DFT results

rhombohedral Pd₃CuAl₄ intermetallic in R3, No. 146
functional: DFT (r2SCAN)
absorptive part ε2 of the interband dielectric function averaged from 800 to 2500 nm: 25